{"compound": "amorphous InGaZnO₄ with a low mass density of 5.24 g cm⁻³", "system": "Zn atom (bonded to 4 O; 3.93 Å from the defect) at an O vacancy (charge 0; the missing O was bonded to 1 Ga and 2 Zn; nearest metals Ga at 1.6 Å, Zn at 1.7 Å, Zn at 2.1 Å, Zn at 2.9 Å and Ga at 3.0 Å)", "method": "LAK on r2SCAN geometries", "remark": "such values missed their lab check; a learned potential made the glass; includes a lasting rearrangement of the glass", "⁶⁷Zn NMR quadrupolar coupling parameter C_Q [MHz]": 22.3}
{"compound": "amorphous In-Ga-Zn oxide (In:Ga:Zn = 1:1:2)", "system": "Zn atom (bonded to 5 O; 3.87 Å from the defect) at interstitial H (charge -1; as a hydroxyl; nearest metals Zn at 2.3 Å, Zn at 2.3 Å, Ga at 2.5 Å, Ga at 2.8 Å and In at 3.0 Å)", "method": "r²SCAN", "remark": "such values missed their lab check; a learned potential made the glass; metals trap two of the electrons, and in HSE06 such forms are almost never as stable as charge +1; the sign means little, as η is near 1", "⁶⁷Zn NMR quadrupolar coupling parameter C_Q [MHz]": 17.0, "asymmetry parameter η of the electric field gradient tensor": 0.91}
{"compound": "a-InGaZnO (In:Ga:Zn = 1:1:4)", "system": "Zn atom (bonded to 4 O at 1.98 to 2.00 Å), defect-free quenched configuration #1", "method": "HSE06 on r2SCAN geometries", "remark": "such values missed their lab check; a learned potential made the glass; the sign means little, as η is near 1", "⁶⁷Zn NMR quadrupolar coupling parameter C_Q [MHz]": -15.1}
{"compound": "a-In-Zn-O (cation ratio In:Zn = 1:3)", "system": "Zn atom (bonded to 4 O; 3.20 Å from the defect) at interstitial H (charge +1; as a hydroxyl; nearest metals Zn at 2.5 Å, In at 2.6 Å, Zn at 2.6 Å, Zn at 2.6 Å and Zn at 2.6 Å)", "method": "r²SCAN", "remark": "such values missed their lab check; a learned potential made the glass; the sign means little, as η is near 1", "⁶⁷Zn NMR quadrupolar coupling parameter C_Q [MHz]": 16.8, "asymmetry parameter η of the electric field gradient tensor": 0.97}
{"compound": "amorphous In-Ga-Zn oxide (In:Ga:Zn = 1:3:2)", "system": "Zn atom (bonded to 4 O; 2.81 Å from the defect) at interstitial H (charge -1; as a hydroxyl; nearest metals Ga at 2.3 Å, Zn at 2.5 Å, Ga at 2.8 Å, Zn at 2.8 Å and Ga at 2.9 Å)", "method": "r²SCAN", "remark": "such values missed their lab check; a learned potential made the glass; metals trap two of the electrons, and in HSE06 such forms are almost never as stable as charge +1; the sign means little, as η is near 1", "⁶⁷Zn NMR quadrupolar coupling parameter C_Q [MHz]": -26.1, "asymmetry parameter η of the electric field gradient tensor": 0.95}
{"compound": "a-InGaZnO (In:Ga:Zn = 2:1:1)", "system": "Zn atom (bonded to 4 O; 2.40 Å from the defect) at interstitial H (charge +1; as a hydroxyl; nearest metals Zn at 2.4 Å, Ga at 2.5 Å, In at 2.6 Å, In at 2.7 Å and In at 2.7 Å)", "method": "r²SCAN", "remark": "such values missed their lab check; a learned potential made the glass", "⁶⁷Zn NMR quadrupolar coupling parameter C_Q [MHz]": -19.8, "asymmetry parameter η of the electric field gradient tensor": 0.07}